- MnRh2In [P4/mmm], Sn substitutional on In, -1% biaxial strain in the (001) plane, 1/8 doping: PBEsol+DMFT largest lasting moment of a d shell in the paramagnet 3.924 μB, largest instantaneous moment of a d shell 4.035 μB
- Ta2MoGe2Si4 [C2]: HSE (remark: doubtful: it includes the strain energy of another functional's geometry) energy of formation -0.39 eV/atom
- Ge5Si5C2 [P3m1], neutral vacant Si site (next to 4 Si), 36 atoms per supercell, pure elements as reference: MS-B86bl (remark: doubtful: it includes the strain energy of another functional's geometry) defect formation energy 2.66 eV
- AsP3 [R3m]: HSE06+D3(BJ) theoretical band gap 0.00 eV
- V3Cu(010) surface [Cmmm], 3.9 Å slab: HISS (remark: doubtful: it includes the strain energy of another functional's geometry) surface energy 2.37 J/m2
- Co5NiCu(11-20) surface [R3m], 3.7 Å slab: r²SCAN surface energy 2.46 J/m2
- VSe2H [R3m], sheet, 5 layers: HSE06+D3(BJ) theoretical band gap 1.44 eV
- Ca3Au9Sn2 [C2/m], neutral He interstitial, 28-atom cell: r²SCAN largest shift of a host atom 0.723 Å